Computed values

At the r²SCAN level, Ca2ScInO (P4/mmm) shows an interband ε2 at 3 eV of 9.0 and an interband ε2 at 5 eV of 5.4. According to r2SCAN+rVV10, the calcium indium antimonide CaIn2Sb2 (#194) has an interband ε2 at 3 eV of 25 and an interband ε2 at 5 eV of 7.8. According to r2SCAN+rVV10, Y5Sb4Se (I4/mmm) has an interband ε2 at 3 eV of 9.8 and an interband ε2 at 5 eV of 10. According to r²SCAN, Zr3Nb2Sn3 (P63/mcm) has an interband ε2 at 0.5 eV of 48, an interband ε2 at 0.75 eV of 29, an interband ε2 at 1 eV of 26, an interband ε2 at 1.25 eV of 25, an interband ε2 at 1.5 eV of 27 and an interband ε2 at 2 eV of 23.